Simulation summary

According to r2SCAN+rVV10, Bi2ZnTiO6 in P4mm has a ⟨q<sub>Bader</sub>⟩(Bi) of 1.93 e, a ⟨q<sub>Bader</sub>⟩(Zn) of 1.32 e, a ⟨q<sub>Bader</sub>⟩(Ti) of 2.27 e and a ⟨q<sub>Bader</sub>⟩(O) of -1.24 e.
According to DFT-r2SCAN, Na5Li3Cl8 in R-3m has a ⟨q<sub>Bader</sub>⟩(Na) of 0.88 e, a ⟨q<sub>Bader</sub>⟩(Li) of 0.92 e and a ⟨q<sub>Bader</sub>⟩(Cl) of -0.89 e.
At the r2SCAN+U level, FeGa<sub>2</sub>GeO<sub>6</sub> in C2/c shows a ⟨q<sub>Bader</sub>⟩(Fe) of 1.48 e, a ⟨q<sub>Bader</sub>⟩(Ga) of 1.95 e, a ⟨q<sub>Bader</sub>⟩(Ge) of 2.57 e and a ⟨q<sub>Bader</sub>⟩(O) of -1.32 e.
According to DFT-r2SCAN, YScRhCu in F-43m has a ⟨q<sub>Bader</sub>⟩(Y) of 1.58 e, a ⟨q<sub>Bader</sub>⟩(Sc) of 1.52 e, a ⟨q<sub>Bader</sub>⟩(Rh) of -1.99 e and a ⟨q<sub>Bader</sub>⟩(Cu) of -1.11 e.
According to DFT-r2SCAN, LiCaPdF<sub>6</sub> in P4<sub>2</sub>nm has a ⟨q<sub>Bader</sub>⟩(Li) of 0.93 e, a ⟨q<sub>Bader</sub>⟩(Ca) of 1.69 e, a ⟨q<sub>Bader</sub>⟩(Pd) of 1.63 e and a ⟨q<sub>Bader</sub>⟩(F) of -0.71 e.
According to r2SCAN+rVV10, Ca<sub>2</sub>YPaSb<sub>4</sub> in P2/m has a ⟨q<sub>Bader</sub>⟩(Ca) of 1.42 e, a ⟨q<sub>Bader</sub>⟩(Y) of 1.75 e, a ⟨q<sub>Bader</sub>⟩(Pa) of 1.72 e and a ⟨q<sub>Bader</sub>⟩(Sb) of -1.58 e.
At the DFT-r2SCAN level, Y<sub>3</sub>Ni<sub>2</sub>Ga<sub>7</sub> in Cmmm shows a ⟨q<sub>Bader</sub>⟩(Y) of 1.64 e, a ⟨q<sub>Bader</sub>⟩(Ni) of -0.85 e and a ⟨q<sub>Bader</sub>⟩(Ga) of -0.46 e.
According to r2SCAN+rVV10, C<sub>10</sub>H<sub>13</sub>ClN<sub>2</sub>O<sub>4</sub>S in C2/m has a ⟨q<sub>Bader</sub>⟩(C) of 0.27 e, a ⟨q<sub>Bader</sub>⟩(H) of 0.19 e, a ⟨q<sub>Bader</sub>⟩(O) of -1.30 e, a ⟨q<sub>Bader</sub>⟩(N) of -1.48 e, a ⟨q<sub>Bader</sub>⟩(S) of 3.27 e and a ⟨q<sub>Bader</sub>⟩(Cl) of -0.24 e.